Computed values

Compound	Symmetry	Case	Method	Remark	Lowest phonon frequency at 20% tensile strain (small-supercell wavevectors, translational modes excluded, negative if imaginary) [THz]
Ta	Im-3m	in tension along [111], other stresses relaxed	r2SCAN meta-GGA	the structure may change to another form before the highest stress	-0.24